DFT results

Ga4Si2SeS in #82 by PBEsol => shear modulus (Hill average) 34.39 GPa, Young's modulus (Hill average) 87.90 GPa, highest zone-centre vibration of the computed cell 408.9 cm⁻¹, energy of mixing from Ga2SiS and Ga2SiSe in the I-42d structure 2.553 meV/atom, Poisson's ratio (Hill average) 0.278, longitudinal speed of sound in a polycrystal 5.214 km/s
Cd2SPo in #122, (110) surface, 4.4 Å thick film by optB88-vdW => electron affinity 3.43 eV
ZrF4, neutral F vacancy in a sheet, 40-atom cell by r²SCAN => electron affinity 3.80 eV
MgCdI4 in #10 by LDA => lowest optical phonon at the zone centre (negative if imaginary) 49.70 cm⁻¹